DFT results

With r²SCAN, we obtain for a Ga atom (bonded to 4 O; 3.70 Å from the defect) at interstitial H (charge -1; as a hydroxyl; nearest metals Ga at 2.5 Å, In at 2.7 Å, Ga at 2.8 Å, Ga at 3.0 Å and In at 3.1 Å) in amorphous InGaO_x (In/Ga = 1/2) (remark: not checked against measurements; a learned potential made the glass; metals trap two of the electrons, and in HSE06 such forms are almost never as stable as charge +1; without the cell's charged background, about 0.2 eV higher per unit of positive charge; with the core hole its sign may differ) a Ga 1s binding energy shift in the initial-state approximation, relative to the Ga mean in the pristine film of -0.07 eV and an initial-state Ga 1s core-level shift (CLS) from the same atom's binding energy in the pristine structure of 0.02 eV.
With r²SCAN, we obtain for a Ga atom (bonded to 4 O; 3.75 Å from the defect) at an O vacancy (charge 0; the missing O was bonded to 3 Ga; nearest metals Ga at 1.5 Å, Ga at 1.6 Å, Ga at 2.1 Å, Ga at 3.3 Å and Ga at 3.4 Å) in amorphous In-Ga oxide (In:Ga = 1:5) (remark: not checked against measurements; a learned potential made the glass; with the core hole its sign may differ) a Ga 1s binding energy shift in the initial-state approximation, relative to the Ga mean in the pristine film of 0.90 eV and an initial-state Ga 1s core-level shift (CLS) from the same atom's binding energy in the pristine structure of 0.35 eV.
With r²SCAN, we obtain for a Ga atom (bonded to 4 O; 2.84 Å from the defect) at an O vacancy with one H 2.5 Å away (charge -1; as H on metal; the missing O was bonded to 3 Ga; the metals nearest to the vacant site are Ga at 1.1 Å, Ga at 1.6 Å, Ga at 2.5 Å, Ga at 3.1 Å and Ga at 3.4 Å) in amorphous Ga2O3 (remark: not checked against measurements; a learned potential made the glass; metals trap two of the electrons; without the cell's charged background, about 0.2 eV higher per unit of positive charge; with the core hole its sign may differ) a Ga 1s binding energy shift in the initial-state approximation, relative to the Ga mean in the pristine film of 0.17 eV and an initial-state Ga 1s core-level shift (CLS) from the same atom's binding energy in the pristine structure of 0.04 eV.